Computed values

## amorphous HfO2 substrate (OH density 6.7/nm²) after the tetrakis(dimethylamino)molybdenum precursor chemisorbs on O-H* and loses one ligand as dimethylamine to leave O-Mo(NMe2)3*, reaction Mo(NMe2)3* + H2 → MoH(NMe2)2* + HNMe2, 1.19 nm² cell, gas at 10 Pa
transition-state theory on r²SCAN+rVV10 results
remark: not checked against measurements; one patch of a glass that a learned potential made; the precursor's own reaction is doubtful
Arrhenius activation energy for reaction from the adsorbed state (250 °C): 0.68 eV
log10 of the prefactor of the reaction from the adsorbed state in s⁻¹ at 250 °C: 11.3
base-10 logarithm of the unimolecular rate constant from the adsorbed state in s⁻¹ at 250 °C: 4.7
log10 of the reverse rate constant in s⁻¹ at 250 °C: 6.9
activation energy from the local Arrhenius slope for gaseous product desorption at 250 °C: 0.65 eV
log10(A_des / s⁻¹) for the gaseous product at 250 °C: 17.2

## bare W(110), reaction Hf(MeCp)2Me2 → C14H19Hf* + H* (by C-H scission; Hf(MeCp)2Me2 = dimethylbis(methylcyclopentadienyl)hafnium) at a full inhibitor layer of acetylacetone (enol) (bound by Hacac → C5H7O2* + ½ H2; 2.7 per nm²), 1.48 nm² cell
r²SCAN+rVV10 results
remark: not checked against measurements; a product has no bond to the surface, and might desorb
energy change of reaction from isolated reactants to adsorbed products: 0.31 eV

## clean TiN(100) surface, reaction Hf(MeCp)2Me2 → Hf(MeCp)Me2* + MeCp* (Hf(MeCp)2Me2 = dimethylbis(methylcyclopentadienyl)hafnium), 1.78 nm² cell, gas at 10 Pa
transition-state theory on r²SCAN+rVV10 results
remark: this method missed its lab check on sticking probabilities; with estimated vibrations
log10 of the prefactor of the reaction from the adsorbed state in s⁻¹ at 250 °C: 12.3
base-10 logarithm of the unimolecular rate constant from the adsorbed state in s⁻¹ at 250 °C: -1.2

## a-SiO2 slab with 4.1 surface OH per nm², reaction Si(OH)(OtBu)3 → C12H27O4Si* + H* (by O-H scission, and then H2O leaves to the gas; Si(OH)(OtBu)3 = tris(tert-butoxy)(hydroxy)silane) at a full inhibitor layer of (dimethylamino)trimethylsilane (bound by SiMe3(NMe2) + H* → SiC3H9* + C2H7N; 2.8 per nm²), 1.45 nm² cell, gas at 10 Pa
transition-state theory on ωB97M-V//r²SCAN+rVV10 results
remark: not checked against measurements; a higher saddle may lie on the way; an unconfirmed saddle; one patch of a glass that a learned potential made; the slab has a lower form; with estimated vibrations
base-10 logarithm of the unimolecular rate constant from the adsorbed state in s⁻¹ at 250 °C: -11.2

## clean Ru(0001), reaction HfCl4 → HfCl3* + Cl* at a full inhibitor layer of p-toluidine (bound by toluidine → C7H8N* + ½ H2; 1.9 per nm²), less one molecule per cell,, 1.57 nm² cell, gas at 10 Pa
transition-state theory on rev-vdW-DF2//r²SCAN+rVV10 results
remark: not checked against measurements; with estimated vibrations
base-10 logarithm of the unimolecular rate constant from the adsorbed state in s⁻¹ at 250 °C: 12.6

## clean Mo(110), MoO2Br2 adsorbed on a full inhibitor layer of butanethiol (bound by BuSH → C4H9S* + ½ H2; 5.9 per nm²), 1.54 nm² cell
transition-state theory on r²SCAN+rVV10 results
remark: not checked against measurements; it binds more strongly between the inhibitors; rates may be too high at low temperature; the adsorbed precursor is ionized, so this holds only at about one per cell; with estimated vibrations
Arrhenius activation energy for molecular desorption (400 °C): 0.69 eV
decadic logarithm of the molecular desorption rate constant in s⁻¹ at 250 °C: 10.3
decadic logarithm of the molecular desorption rate constant in s⁻¹ at 400 °C: 11.8
decadic logarithm of the molecular desorption rate constant in s⁻¹ at 550 °C: 12.7

## amorphous MoO3 slab with a surface OH density of 4.1 per nm², modeling the native oxide on molybdenum, reaction [C6H6N]* + Ru(EtCp)2 → EtCp* + [C6H6N]Ru(EtCp) (Ru(EtCp)2 = bis(ethylcyclopentadienyl)ruthenium) at a full inhibitor layer of aniline (bound by aniline + OH* → C6H6N* + H2O; 2.7 per nm²), 1.46 nm² cell
r²SCAN+rVV10 results
remark: not checked against measurements; a structure isn't fully relaxed; from a constrained structure, not a true saddle; one patch of a glass that a learned potential made
TS energy relative to separated reactants: 1.25 eV
reaction barrier from the adsorbed state: 2.19 eV

## bare Cu(111), reaction Co(CO)3(NO) → Co(CO)2(NO)* + CO* at a full inhibitor layer of aniline (bound by aniline → C6H6N* + ½ H2; 5.4 per nm²), less one molecule per cell,, 1.48 nm² cell
r²SCAN+rVV10 results
Co–C distance of the forming or breaking bond in the activated complex: 2.42 Å
C–Cu distance of the forming or breaking bond in the activated complex: 1.97 Å

## GaN(0001) slab in which three of every four top gallium atoms carry OH and the fourth carries H2O, reaction O-H* + HfCl4 → O-HfCl3* + HCl, 1.05 nm² cell, gas at 10 Pa
transition-state theory on HSE06-D3(BJ)//r²SCAN+rVV10 results
remark: r2SCAN+rVV10 missed its lab check on sticking probabilities; a lower path may exist; includes a surface proton's move; other bonds change too; the polar slab has an unscreened field; the slab has a lower form
Arrhenius activation energy for reaction from the adsorbed state (250 °C): 0.25 eV
base-10 logarithm of the unimolecular rate constant from the adsorbed state in s⁻¹ at 250 °C: 10.0

## Cl-terminated Si0.5Ge0.5(100)-(2×1) with each dimer atom singly Cl-capped vs. non-crystalline SiO2 with 4.1 OH per nm², initial uptake of GeCl4 with no inhibitor, precursor at 10 Pa
transition-state theory on r²SCAN+rVV10 (no better than guessing on published processes) results
remark: this method missed its lab check on sticking probabilities; first steps on ideal surfaces, not a film's selectivity; one patch of a glass that a learned potential made; the limits are for a further step that takes 1 s or no time; the reference surface relaxed to a lower form; the slab has a lower form; this approach missed its lab check on selectivity; uptake on Cl-terminated SiGe may be too low; uptake on SiO2 may be too high
lower bound on log10 of the ratio of the uptake rate on Cl-terminated SiGe to that on SiO2 at 500 °C: -15.5
lower bound on log10 of the ratio of the uptake rate on Cl-terminated SiGe to that on SiO2 at 600 °C: -15.2
upper limit at 500 °C of the common logarithm of the rate of uptake on SiGe with Cl termination normalised to that on SiO2: -13.9
upper limit at 600 °C of the common logarithm of the rate of uptake on SiGe with Cl termination normalised to that on SiO2: -12.2